Task: estimate the optPBE-vdW result for a (10-10) film of Cr2 Ti1 (about 8 Å thick, with iron in place of the outermost chromium).
Answer: work function φ 4.21 eV

Task: estimate the optB86b-vdW result for a W atom occupying a vanadium lattice site ($\mathrm{W_{V}}$) in a sheet of Pt1 S6 V2 (substitution level 1/6).
Answer: work function φ 5.37 eV